Simulation summary

Crystal & Space group & System & Method & Remark & Formation energy [eV] \\
\hline
In$_2$Te$_3$ & Immm & point defect V$_\text{Te}^{×}$ (site 4 of 4), supercell of 30 atoms, under indium-rich conditions & GGA-PBEsol & doubtful: it includes the strain energy of another functional's geometry & -0.4 \\
CaMn$_2$Sb$_2$ & P$\bar{3}$m1 & point defect Ca$_\text{Sb}^{×}$, 30-atom supercell, -2.4% in-plane biaxial strain, (0001)-oriented in the ordered crystal's frame, pure-element reservoirs & r²SCAN & doubtful: it includes the strain energy of another functional's geometry & 4.6 \\
lonsdaleite Ge & - & point defect F$_\text{i}^{×}$, 48 atoms per supercell, pure elements as reference & GGA-PBE & doubtful: it includes the strain energy of another functional's geometry & -2.1 \\
cubic BaZrO$_3$ & Pm$\bar{3}$m & point defect Li$_\text{i}^{×}$, 40 atoms per supercell, pure elements as reference & GGA-PBE & doubtful & 1.6 \\
rock-salt HfN & - & point defect N$_\text{i}^{×}$, supercell of 32 atoms, under hafnium-rich conditions & GGA-PBE & doubtful: it includes the strain energy of another functional's geometry & 6.9 \\
ordered Ta$_{0.5}$Nb$_{0.5}$C & R$\bar{3}$m & point defect Ta$_\text{Nb}^{×}$, 28 atoms per supercell, pure elements as reference & GGA-PBE & - & -0.1 \\
ordered CdS$_{0.75}$Se$_{0.25}$ & P3m1 & point defect V$_\text{Se}^{×}$, 32 atoms per supercell, pure elements as reference & PET-MAD-S 1.6 (machine-learned potential) & - & 3.0 \\
ordered In$_{0.5}$Ga$_{1.5}$O$_3$ & Cm & point defect V$_\text{O}^{×}$ (site 2 of 6), 30 atoms per supercell, pure elements as reference & MACE-MPA-0 (machine-learned potential) & - & 4.5 \\